{"compound": "Pa2BrCl8", "space_group": "C2/m", "method": "r2SCAN+rVV10", "me* [m₀]": 4.30}
{"compound": "FrK2TaTe4", "space_group": "#121", "method": "r2SCAN+rVV10", "me* [m₀]": 0.86}
{"compound": "YTiNbO6", "space_group": "#14", "method": "DFT-r2SCAN", "me* [m₀]": 5.40}
{"compound": "K2Ca(SeO3)2", "space_group": "#166", "method": "DFT-r2SCAN", "me* [m₀]": 2.30}
{"compound": "ordered AgTa0.5Nb0.5O3", "space_group": "#18", "method": "DFT-r2SCAN", "me* [m₀]": 0.58}
{"compound": "AuGaCr4S8", "space_group": "#216", "method": "DFT-r2SCAN", "me* [m₀]": 0.49}
{"compound": "C7H10I2N2OSe", "space_group": "#2", "method": "r2SCAN+rVV10", "me* [m₀]": 5.50}
{"compound": "FrK2At3", "space_group": "#164", "method": "r2SCAN+rVV10", "me* [m₀]": 0.28}
{"compound": "YbGeI4", "space_group": "C2/m", "method": "r2SCAN+rVV10", "me* [m₀]": 0.49}
{"compound": "MnTi(BO3)2", "space_group": "#148", "method": "r2SCAN+U", "me* [m₀]": 14.00}
{"compound": "Ca2ScUO6", "space_group": "#14", "method": "r2SCAN+U", "me* [m₀]": 1.90}
{"compound": "Na2Pr4O2Cl9", "space_group": "P21/m", "method": "DFT-r2SCAN", "me* [m₀]": 6.60}
{"compound": "C16H17NO2S", "space_group": "P21", "method": "r2SCAN+rVV10", "me* [m₀]": 5.80}
{"compound": "K3TlCl4", "space_group": "#139", "method": "r2SCAN+rVV10", "me* [m₀]": 0.63}
{"compound": "TlAlO2", "space_group": "#155", "method": "DFT-r2SCAN", "me* [m₀]": 0.61}
{"compound": "HoAgS2", "space_group": "#92", "method": "DFT-r2SCAN", "me* [m₀]": 0.61}
{"compound": "PbZrO3", "space_group": "Pbam", "method": "DFT-r2SCAN", "me* [m₀]": 0.40}
{"compound": "Cs2RbCrOF5", "space_group": "Fmm2", "method": "r2SCAN+U", "me* [m₀]": 7.30}
{"compound": "In(SeO3)Cl", "space_group": "Pbca", "method": "r2SCAN+rVV10", "me* [m₀]": 1.40}
{"compound": "RbAcSeS", "space_group": "#160", "method": "r2SCAN+rVV10", "me* [m₀]": 0.69}
{"compound": "Rb2KAsF6", "space_group": "#225", "method": "DFT-r2SCAN", "me* [m₀]": 2.80}
{"compound": "CoCr2TiO6", "space_group": "R3", "method": "r2SCAN+U", "me* [m₀]": 6.30}
{"compound": "Rb2NaAl3F12", "space_group": "#166", "method": "DFT-r2SCAN", "me* [m₀]": 0.54}
{"compound": "C12H10O16Tb2", "space_group": "#2", "method": "r2SCAN+rVV10", "me* [m₀]": 6.90}